Simulation summary

Sn3WS5Se3 in Cm, Bi dopant on a S site (site 1 of 3), on 1 of 10 sublattice sites by DFT-PBEsol => energy of substitution 0.66 eV
AlInSrGe2 in P3m1, Ga dopant on an Al site, on 1 of 9 sublattice sites by DFT-HSE06 => energy of substitution 0.19 eV
L12 Rh3Ta in Pm-3m, Li dopant on a Rh site, on 1 of 24 sublattice sites by DFT-r2SCAN => energy of substitution 1.30 eV
Ta3B4 in Immm, Sr dopant on a Ta site (7-fold site), on 1 of 15 sublattice sites by r²SCAN+rVV10 (remark: doubtful: it includes the strain energy of another functional's geometry) => energy of substitution 5.61 eV